Calculated properties

BiCa2F (P4/nmm, no. 129), temperature: 300 by self-consistent phonons (a learned potential corrected by r2SCAN, on DFT's structure as the potential relaxed it when warm) → SCPH anharmonicity σ at T = 300 K excluding zero-point fluctuations (interatomic potential corrected to the r2SCAN level) 0.46